Within DFT-r2SCAN, an In atom (neighbours O at 2.08, 2.11, 2.20, 2.24, 2.25 and 2.41 Å; nearest metal Zn at 2.99 Å; 4.59 Å from the defect) at an O vacancy (charge +1; the missing O was bonded to 2 Ga and 1 Zn; nearest metals Ga at 1.7 Å, Zn at 1.9 Å, In at 2.8 Å, Ga at 2.8 Å and In at 3.4 Å) in a-InGaZnO4 (remark: a learned potential made the glass; this form is never the stable one in HSE06) is found to have a s-orbital spin population in the atom's PAW sphere of 0.004 electrons, a p spin population ρp inside the atom's PAW sphere of 0.002 electrons and a d spin density integrated over the atom's PAW sphere of 0.001 electrons.